r²SCAN ΔSCF on r²SCAN+rVV10 geometries run on pristine RuAl(110), surface Ru atom (bonded to H, 6 Al and 4 Ru; level with the adsorbate-free surface's top heavy atom) beside intact adsorbed (2,4-dimethylpentadienyl)(ethylcyclopentadienyl)ruthenium, areal coverage of 1.00 per square nanometer (remark: its lab check passed, but had no case like this; partly dissociated, with a bond stretched by over 18%) finished: ΔBE(Ru 3d5/2) vs. the substrate peak = -0.20 eV, ΔBE_initial(Ru 3d5/2) vs. substrate peak = -0.13 eV, final-state term of ΔEB(Ru 3d5/2) relative to the substrate peak = -0.07 eV